Calculated properties

## MgAl2 (Fddd), substitutional Ge on the Al site (next to 8 Al and 4 Mg), 1-in-16 replacement
DFT (LDA) results
DOS near EF (about ±0.4 eV): 0.408 states/eV per atom

## PdNi5 (P-62m), (10-10) surface, 7.5 Å film
DFT (r2SCAN) results
work function: 4.19 eV

## B2 CoGa (Pm-3m), Ca substituting for Co, 1 in 16
PBEsol+DMFT results
largest long-lived d-shell local moment in the paramagnetic state: 0.268 Bohr magnetons
largest instantaneous d-shell magnetic moment: 1.388 Bohr magnetons

## RbScGeCl6 (P312)
DFT-PBEsol results
remark: doubtful
hole eff. mass (directional harmonic avg.): 7.450 m0

## NbMnAs (P-62m)
PET-OMat-S (machine-learned potential) results
remark: not the ground state
GH: 63.84 GPa
VRH-averaged elastic modulus E: 165.2 GPa
C11: 203.2 GPa
C12: 64.27 GPa
C13: 121.0 GPa
C33: 194.2 GPa

## RuPt2 (001) surface (I4/mmm), film 17.5 angstroms in thickness
optB88-vdW results
work function: 5.36 eV

## Mg2Au3Bi (P4/mmm), (110) surface, 4.7 Å film
DFT-PBEsol results
remark: doubtful
DOS near EF (about ±0.2 eV): 0.549 states/eV per atom

## NbCo (010) surface (Pnma), film 7.9 angstroms in thickness
r²SCAN+rVV10 results
work function: 4.63 eV

## WAlO4 (C2/m), substitutional Re on the W site, 1-in-6 replacement
DFT-PBEsol results
remark: doubtful
calculated widest band gap in the vicinity of the Fermi level: 0.486 eV

## SnGe5 (P21/m), (010) surface, 4.1 Å film, hydrogen-capped
SevenNet-0 (machine-learned potential) results
surface formation energy with respect to the bulk and H2 molecules: 0.074 J/m^2

## BeSeO (P213)
hybrid DFT (HSE06) results
remark: doubtful: the cell and its end members may not have kept one structure
ΔE_mix vs. Pa-3 BeO2 and Pa-3 BeSe2: 214.8 meV/atom

## RuNi2Cu (11-20) surface (R3m), film 3.8 angstroms in thickness
hybrid DFT (HSE06) results
spin polarisation near the Fermi level: -10.27 %
maximum local spin moment: 1.708 Bohr magnetons